First-principles data

At the PBEsol level, MgZrV2Ge2 (space group I4mm, no. 107) shows a theoretical density of 6.10 g/cm^3, a decomposition energy ΔE_d (compound minus competing phases) of 160 meV atom⁻¹ and a density of states at the Fermi level of 0.83 per eV per atom.